Q: What does DFT (LDA) give for the (100) surface of VO₂(R) (thickness t = 6.8 Å)?
A: The surface energy is 1.1 J/m².